First-principles data

With r2SCAN meta-GGA, we obtain for Ti4BBi2 [I4/m] a Ti 3d electron count per atom (filled states) of 2.9, an occupied Ti 3d band centre relative to EF of -1.54 eV, a B 2p electron count per atom (filled states) of 2.7, an occupied B 2p band centre relative to EF of -3.20 eV, a Bi 6s electron count per atom (filled states) of 1.7 and an occupied Bi 6s band centre relative to EF of -11.35 eV.
Calculations on Rb3PaU2Te6 [C2/m] with r2SCAN+rVV10 yield a Rb 4p electron count per atom (filled states) of 6.0, an occupied Rb 4p band centre relative to EF of -12.69 eV, a Pa 6d electron count per atom (filled states) of 2.4, a Pa 5f electron count per atom (filled states) of 1.9, an occupied Pa 5f band centre relative to EF of -0.84 eV and a U 6d electron count per atom (filled states) of 2.2.
With r2SCAN meta-GGA, we obtain for YNiRu2Ga4 [R-3m] a Ga 4s electron count per atom (filled states) of 1.0, an occupied Ga 4s band centre relative to EF of -7.17 eV, a Ga 4p electron count per atom (filled states) of 2.1 and an occupied Ga 4p band centre relative to EF of -3.67 eV.
With r2SCAN meta-GGA, we obtain for NiRuIrPt [P4mm] a Pt 5d electron count per atom (filled states) of 8.9 and an occupied Pt 5d band centre relative to EF of -3.95 eV.